DFT results

rev-vdW-DF2 run on OH-terminated α-cristobalite SiO2(101) with 4.9 single Si-OH groups per nm², band of the Si-O stretch of OH bonded to Hf and Si (one mode per cell) at the reacting site before the step O-HfBr3* + H2O → O-HfBr2(OH)* + HBr (earlier: HfBr4 binds at O-H and loses Br as HBr), cell area 1.6 nm² (remark: such values missed their lab check in r2SCAN+rVV10; less sure, as it couples to atoms that were held) finished: harmonic normal-mode frequency = 795 cm^-1